gas-phase conversion of Al(CH3)3 to Al(SiCl3)(CH3)2 via silylation by Si2Cl6 with release of SiCl3CH3 by transition-state theory with Eckart tunneling on r²SCAN-D4//ωB97X-D3(BJ) (remark: not checked against measurements) → log₁₀ of the second-order rate constant (cm³ molecule⁻¹ s⁻¹) in the infinite-pressure limit at 100 °C -28.7, log₁₀ of the second-order rate constant (cm³ molecule⁻¹ s⁻¹) in the infinite-pressure limit at 200 °C -25.9, log₁₀ of the second-order rate constant (cm³ molecule⁻¹ s⁻¹) in the infinite-pressure limit at 300 °C -24.0, log₁₀ of the second-order rate constant (cm³ molecule⁻¹ s⁻¹) in the infinite-pressure limit at 400 °C -22.7
gas-phase reaction Al(CH3)3 + CH3SH → Al(CH3S)(CH3)2 + CH4 by transition-state theory with Eckart tunneling on ωB97M-V//ωB97X-D3(BJ) (remark: this method missed its lab check on rates) → log₁₀ of the second-order rate constant (cm³ molecule⁻¹ s⁻¹) in the infinite-pressure limit at 100 °C -17.2, log₁₀ of the second-order rate constant (cm³ molecule⁻¹ s⁻¹) in the infinite-pressure limit at 200 °C -16.6, log₁₀ of the second-order rate constant (cm³ molecule⁻¹ s⁻¹) in the infinite-pressure limit at 300 °C -16.1, log₁₀ of the second-order rate constant (cm³ molecule⁻¹ s⁻¹) in the infinite-pressure limit at 400 °C -15.7
gas-phase protolysis Pt(CH3)2(cod) + PH3 → Pt(CH3)(PH2)(cod) + CH4, cod: 1,5-cyclooctadiene by transition-state theory with Eckart tunneling on ωB97M-V//ωB97X-D3(BJ) (remark: this method missed its lab check on rates) → log₁₀ of the second-order rate constant (cm³ molecule⁻¹ s⁻¹) in the infinite-pressure limit at 100 °C -28.8, log₁₀ of the second-order rate constant (cm³ molecule⁻¹ s⁻¹) in the infinite-pressure limit at 200 °C -25.8, log₁₀ of the second-order rate constant (cm³ molecule⁻¹ s⁻¹) in the infinite-pressure limit at 300 °C -23.8, log₁₀ of the second-order rate constant (cm³ molecule⁻¹ s⁻¹) in the infinite-pressure limit at 400 °C -22.3
the gas-phase ligand exchange Si(CH3)3(N(CH3)2) + SiCl(CH3)3 → SiCl(CH3)2(N(CH3)2) + Si(CH3)4 by transition-state theory with Eckart tunneling on PBE0-D3(BJ)//ωB97X-D3(BJ) (remark: not checked against measurements) → log₁₀ of the second-order rate constant (cm³ molecule⁻¹ s⁻¹) in the infinite-pressure limit at 100 °C -45.0, log₁₀ of the second-order rate constant (cm³ molecule⁻¹ s⁻¹) in the infinite-pressure limit at 200 °C -38.8, log₁₀ of the second-order rate constant (cm³ molecule⁻¹ s⁻¹) in the infinite-pressure limit at 300 °C -34.8, log₁₀ of the second-order rate constant (cm³ molecule⁻¹ s⁻¹) in the infinite-pressure limit at 400 °C -32.0
gas-phase reaction GeClI3 + HI → GeI4 + HCl by transition-state theory with Eckart tunneling on PBE0-D3(BJ)//ωB97X-D3(BJ) (remark: the same calculation in ωB97M-V missed its lab check on rates) → log₁₀ of the second-order rate constant (cm³ molecule⁻¹ s⁻¹) in the infinite-pressure limit at 100 °C -30.6, log₁₀ of the second-order rate constant (cm³ molecule⁻¹ s⁻¹) in the infinite-pressure limit at 200 °C -27.0, log₁₀ of the second-order rate constant (cm³ molecule⁻¹ s⁻¹) in the infinite-pressure limit at 300 °C -24.6, log₁₀ of the second-order rate constant (cm³ molecule⁻¹ s⁻¹) in the infinite-pressure limit at 400 °C -22.9
gas-phase ligand exchange between CrO2Cl2 and AlH(CH3)2 to form CrH(O)2Cl and Al(CH3)2Cl by transition-state theory with Eckart tunneling on PBE0-D3(BJ)//ωB97X-D3(BJ) (remark: not checked against measurements; one step's saddle wasn't found in DFT; overstated, as the saddle lies below the reactants) → log₁₀ of the second-order rate constant (cm³ molecule⁻¹ s⁻¹) in the infinite-pressure limit at 100 °C -12.4, log₁₀ of the second-order rate constant (cm³ molecule⁻¹ s⁻¹) in the infinite-pressure limit at 200 °C -12.9, log₁₀ of the second-order rate constant (cm³ molecule⁻¹ s⁻¹) in the infinite-pressure limit at 300 °C -13.2, log₁₀ of the second-order rate constant (cm³ molecule⁻¹ s⁻¹) in the infinite-pressure limit at 400 °C -13.4
gas-phase ligand exchange between NbBr5 and BCl3 to form NbBr4Cl and BBrCl2 by transition-state theory with Eckart tunneling on ωB97M-V//ωB97X-D3(BJ) (remark: not checked against measurements) → log₁₀ of the second-order rate constant (cm³ molecule⁻¹ s⁻¹) in the infinite-pressure limit at 100 °C -17.1, log₁₀ of the second-order rate constant (cm³ molecule⁻¹ s⁻¹) in the infinite-pressure limit at 200 °C -16.7, log₁₀ of the second-order rate constant (cm³ molecule⁻¹ s⁻¹) in the infinite-pressure limit at 300 °C -16.4, log₁₀ of the second-order rate constant (cm³ molecule⁻¹ s⁻¹) in the infinite-pressure limit at 400 °C -16.2
gas-phase ligand exchange Cu(acac)2 + SiCl4 → Cu(acac)Cl + SiCl3OC(CH3)(CHC(CH3)(O)), acac: acetylacetonate by transition-state theory with Eckart tunneling on PBE0-D3(BJ)//ωB97X-D3(BJ) (remark: not checked against measurements) → log₁₀ of the second-order rate constant (cm³ molecule⁻¹ s⁻¹) in the infinite-pressure limit at 100 °C -22.2, log₁₀ of the second-order rate constant (cm³ molecule⁻¹ s⁻¹) in the infinite-pressure limit at 200 °C -20.8, log₁₀ of the second-order rate constant (cm³ molecule⁻¹ s⁻¹) in the infinite-pressure limit at 300 °C -19.9, log₁₀ of the second-order rate constant (cm³ molecule⁻¹ s⁻¹) in the infinite-pressure limit at 400 °C -19.2
insertion reaction Sn(CH3)4 + GeH2 → Sn(GeH2CH3)(CH3)3 in the gas phase by transition-state theory with Eckart tunneling on r²SCAN-D4//ωB97X-D3(BJ) (remark: the same calculation in ωB97M-V missed its lab check on rates; may be far slower at low pressure) → log₁₀ of the second-order rate constant (cm³ molecule⁻¹ s⁻¹) in the infinite-pressure limit at 100 °C -12.1, log₁₀ of the second-order rate constant (cm³ molecule⁻¹ s⁻¹) in the infinite-pressure limit at 200 °C -12.4, log₁₀ of the second-order rate constant (cm³ molecule⁻¹ s⁻¹) in the infinite-pressure limit at 300 °C -12.6, log₁₀ of the second-order rate constant (cm³ molecule⁻¹ s⁻¹) in the infinite-pressure limit at 400 °C -12.7
the gas-phase protolysis SiF(CH3)2(N(CH3)2) + HF → SiF2(CH3)(N(CH3)2) + CH4 by transition-state theory with Eckart tunneling on r²SCAN-D4//ωB97X-D3(BJ) (remark: the same calculation in ωB97M-V missed its lab check on rates) → log₁₀ of the second-order rate constant (cm³ molecule⁻¹ s⁻¹) in the infinite-pressure limit at 100 °C -27.8, log₁₀ of the second-order rate constant (cm³ molecule⁻¹ s⁻¹) in the infinite-pressure limit at 200 °C -24.8, log₁₀ of the second-order rate constant (cm³ molecule⁻¹ s⁻¹) in the infinite-pressure limit at 300 °C -22.8, log₁₀ of the second-order rate constant (cm³ molecule⁻¹ s⁻¹) in the infinite-pressure limit at 400 °C -21.4
the gas-phase silylation Ta(N(CH3)2)5 + SiH2Cl2 → Ta(N(CH3)2)4(SiHCl2) + HN(CH3)2 by transition-state theory with Eckart tunneling on ωB97M-V//ωB97X-D3(BJ) (remark: not checked against measurements) → log₁₀ of the second-order rate constant (cm³ molecule⁻¹ s⁻¹) in the infinite-pressure limit at 100 °C -28.1, log₁₀ of the second-order rate constant (cm³ molecule⁻¹ s⁻¹) in the infinite-pressure limit at 200 °C -25.6, log₁₀ of the second-order rate constant (cm³ molecule⁻¹ s⁻¹) in the infinite-pressure limit at 300 °C -24.0, log₁₀ of the second-order rate constant (cm³ molecule⁻¹ s⁻¹) in the infinite-pressure limit at 400 °C -22.8
gas-phase ligand exchange PtH2(CH3)Cp + SiH4 → PtH3Cp + SiH3CH3 by transition-state theory with Eckart tunneling on CCSD(T)//ωB97X-D3(BJ) (remark: not checked against measurements; part of the path wasn't followed, so the barrier may be higher; a far lower saddle may exist; its basis overbinds saddles with such heavy atoms, so the barrier is probably too low) → log₁₀ of the second-order rate constant (cm³ molecule⁻¹ s⁻¹) in the infinite-pressure limit at 100 °C -39.1, log₁₀ of the second-order rate constant (cm³ molecule⁻¹ s⁻¹) in the infinite-pressure limit at 200 °C -33.8, log₁₀ of the second-order rate constant (cm³ molecule⁻¹ s⁻¹) in the infinite-pressure limit at 300 °C -30.2, log₁₀ of the second-order rate constant (cm³ molecule⁻¹ s⁻¹) in the infinite-pressure limit at 400 °C -27.7
vapor-phase oxidative addition reaction between Rh(acac)(CO) and HF yielding RhH(acac)F(CO), acac: acetylacetonate by transition-state theory with Eckart tunneling on PW6B95-D3(BJ)//ωB97X-D3(BJ) (remark: the same calculation in ωB97M-V missed its lab check on rates; may be far slower at low pressure) → log₁₀ of the second-order rate constant (cm³ molecule⁻¹ s⁻¹) in the infinite-pressure limit at 100 °C -16.2, log₁₀ of the second-order rate constant (cm³ molecule⁻¹ s⁻¹) in the infinite-pressure limit at 200 °C -15.6, log₁₀ of the second-order rate constant (cm³ molecule⁻¹ s⁻¹) in the infinite-pressure limit at 300 °C -15.1, log₁₀ of the second-order rate constant (cm³ molecule⁻¹ s⁻¹) in the infinite-pressure limit at 400 °C -14.8
the gas-phase protolysis Ni(CH2CHCH2)Cp + (CH3)3CNH2 → Ni((CH3)3CNH)Cp + CH3CHCH2 by transition-state theory with Eckart tunneling on r²SCAN-D4//ωB97X-D3(BJ) (remark: the same calculation in ωB97M-V missed its lab check on rates; needs a change of spin, so may be far slower) → log10 k (k in cm³ molecule⁻¹ s⁻¹, 100 °C, triplet path, high-pressure limit) -28.4, log10 k (k in cm³ molecule⁻¹ s⁻¹, 200 °C, triplet path, high-pressure limit) -25.6, log10 k (k in cm³ molecule⁻¹ s⁻¹, 300 °C, triplet path, high-pressure limit) -23.7, log10 k (k in cm³ molecule⁻¹ s⁻¹, 400 °C, triplet path, high-pressure limit) -22.3
SnCl4 + (CH3)2NNH2 → Sn(CH3N(CH3)NH)Cl3 + HCl (protonolysis, gas phase) by transition-state theory with Eckart tunneling on CCSD(T)//ωB97X-D3(BJ) (remark: the same calculation in ωB97M-V missed its lab check on rates; its basis overbinds saddles with such heavy atoms, so the barrier is probably too low) → log₁₀ of the second-order rate constant (cm³ molecule⁻¹ s⁻¹) in the infinite-pressure limit at 100 °C -21.4, log₁₀ of the second-order rate constant (cm³ molecule⁻¹ s⁻¹) in the infinite-pressure limit at 200 °C -20.0, log₁₀ of the second-order rate constant (cm³ molecule⁻¹ s⁻¹) in the infinite-pressure limit at 300 °C -19.0, log₁₀ of the second-order rate constant (cm³ molecule⁻¹ s⁻¹) in the infinite-pressure limit at 400 °C -18.4
the gas-phase ligand exchange InH2Cl + SiH4 → InH3 + SiH3Cl by transition-state theory with Eckart tunneling on ωB97M-V//ωB97X-D3(BJ) (remark: not checked against measurements) → log₁₀ of the second-order rate constant (cm³ molecule⁻¹ s⁻¹) in the infinite-pressure limit at 100 °C -24.1, log₁₀ of the second-order rate constant (cm³ molecule⁻¹ s⁻¹) in the infinite-pressure limit at 200 °C -21.7, log₁₀ of the second-order rate constant (cm³ molecule⁻¹ s⁻¹) in the infinite-pressure limit at 300 °C -20.0, log₁₀ of the second-order rate constant (cm³ molecule⁻¹ s⁻¹) in the infinite-pressure limit at 400 °C -18.9
gas-phase ligand exchange Rh(C2H4)2(acac) + GeH4 → RhH(C2H4)2 + GeH3OC(CH3)(CHC(CH3)(O)), acac: acetylacetonate by transition-state theory with Eckart tunneling on PBE0-D3(BJ)//ωB97X-D3(BJ) (remark: not checked against measurements; a far lower saddle may exist) → log₁₀ of the second-order rate constant (cm³ molecule⁻¹ s⁻¹) in the infinite-pressure limit at 100 °C -32.4, log₁₀ of the second-order rate constant (cm³ molecule⁻¹ s⁻¹) in the infinite-pressure limit at 200 °C -28.4, log₁₀ of the second-order rate constant (cm³ molecule⁻¹ s⁻¹) in the infinite-pressure limit at 300 °C -25.7, log₁₀ of the second-order rate constant (cm³ molecule⁻¹ s⁻¹) in the infinite-pressure limit at 400 °C -23.8
gas-phase ligand exchange between WOF4 and SiH(CH3)3 to form WH(O)F3 and SiF(CH3)3 by transition-state theory with Eckart tunneling on r²SCAN-D4//ωB97X-D3(BJ) (remark: not checked against measurements) → log₁₀ of the second-order rate constant (cm³ molecule⁻¹ s⁻¹) in the infinite-pressure limit at 100 °C -23.2, log₁₀ of the second-order rate constant (cm³ molecule⁻¹ s⁻¹) in the infinite-pressure limit at 200 °C -21.4, log₁₀ of the second-order rate constant (cm³ molecule⁻¹ s⁻¹) in the infinite-pressure limit at 300 °C -20.3, log₁₀ of the second-order rate constant (cm³ molecule⁻¹ s⁻¹) in the infinite-pressure limit at 400 °C -19.4
the gas-phase oxidative addition Cu(hfac) + CH3OH → CuH(CH3O)(hfac), hfac: hexafluoroacetylacetonate by transition-state theory with Eckart tunneling on PBE0-D3(BJ)//ωB97X-D3(BJ) (remark: the same calculation in ωB97M-V missed its lab check on rates; in ωB97M-V at 300 °C it's limited by the product's own Gibbs energy, so only an upper bound; a species has a lower, rearranged form; may be far slower at low pressure) → log₁₀ of the second-order rate constant (cm³ molecule⁻¹ s⁻¹) in the infinite-pressure limit at 100 °C -30.8, log₁₀ of the second-order rate constant (cm³ molecule⁻¹ s⁻¹) in the infinite-pressure limit at 200 °C -27.4, log₁₀ of the second-order rate constant (cm³ molecule⁻¹ s⁻¹) in the infinite-pressure limit at 300 °C -25.2, log₁₀ of the second-order rate constant (cm³ molecule⁻¹ s⁻¹) in the infinite-pressure limit at 400 °C -23.6
the gas-phase protolysis HfI4 + (CH3)3CNH2 → Hf((CH3)3CNH)I3 + HI by transition-state theory with Eckart tunneling on r²SCAN-D4//ωB97X-D3(BJ) (remark: the same calculation in ωB97M-V missed its lab check on rates) → log₁₀ of the second-order rate constant (cm³ molecule⁻¹ s⁻¹) in the infinite-pressure limit at 100 °C -22.1, log₁₀ of the second-order rate constant (cm³ molecule⁻¹ s⁻¹) in the infinite-pressure limit at 200 °C -20.6, log₁₀ of the second-order rate constant (cm³ molecule⁻¹ s⁻¹) in the infinite-pressure limit at 300 °C -19.6, log₁₀ of the second-order rate constant (cm³ molecule⁻¹ s⁻¹) in the infinite-pressure limit at 400 °C -18.9